{"compound": "initially clean cubic TaN(100) after adsorption of 5.2 Cl atoms per nm²", "system": "0.77 nm² slab cell", "method": "r2SCAN+rVV10", "remark": "from a provisional projection; r2SCAN+rVV10's magnetism here may be an artefact; the starting surface has a lower form", "mean ICOHP for Cl-Ta pairs where the added Cl binds to 1 Ta [eV]": -5.25, "mean Cl-Ta bond order (ICOBI) for added Cl bonded to 1 Ta": 0.83}